With LDA, we obtain for a (110) film of PbSnS2 (≈12-Å-thick layer, film plane {100} in the underlying cubic frame, outermost Pb exchanged for Cd) a computed band gap of 0.00 eV.
With PBEsol, we obtain for triclinic Nb3TaO10 in P1 a computed band gap of 2.71 eV.